At the HSE06 on r2SCAN geometries level, a Zn atom (bonded to 4 O; 3.14 Å from the defect) at an O vacancy (charge 0; the missing O was bonded to 4 Zn; nearest metals Zn at 1.6 Å, Zn at 1.7 Å, Zn at 1.7 Å, Zn at 2.0 Å and Zn at 3.1 Å) in amorphous GaZnO_x (Ga/Zn = 1/5) (remark: such values missed their lab check; a learned potential made the glass) shows a ⁶⁷Zn NMR quadrupolar coupling parameter C_Q of 23.1 MHz.